Simulation summary

According to PBE0-D3(BJ)/SMD//B3LYP-D4 with no outer waters and a literature proton hydration energy, the aqueous equilibrium [TiO(C2H2O4)(H2O)4]²⁺ ⇌ [Ti(C2O4)(OH)(H2O)3]⁺ + H2O + H⁺ (ligand, in any protonation state: oxalate) (remark: the same calculation in ωB97M-V/SMD missed its lab check; the method's mean absolute error on like measurements is 4.1 log units) has a pKa value at 25 °C of -11.3.

According to transition-state theory with Eckart tunneling on r2SCAN-D4//ωB97X-D3(BJ), the gas-phase reaction MoH2Cp2 + Si(OH)4 → MoH2(OSi(OH)3)Cp + CpH (second reactant: a molecular model of a silanol, in a model with no Si-H; surface modeled: silica) (remark: not checked against measurements; part of the path wasn't followed, so the barrier may be higher) has a log10(k_∞/cm³ molecule⁻¹ s⁻¹) at 100 °C of -33.0, a log10(k_∞/cm³ molecule⁻¹ s⁻¹) at 200 °C of -29.3, a log10(k_∞/cm³ molecule⁻¹ s⁻¹) at 300 °C of -26.9 and a log10(k_∞/cm³ molecule⁻¹ s⁻¹) at 400 °C of -25.2.